DFT results

With LAK, we obtain for dry ice (CO₂) (at 1.5 gigapascals) an electron effective mass of 0.67 electron masses.

Calculations on monoclinic AgAlSiS₄ (C2) with r²SCAN (remark: doubtful: two programs disagree under PBEsol) yield an electron effective mass of 1.34 electron masses.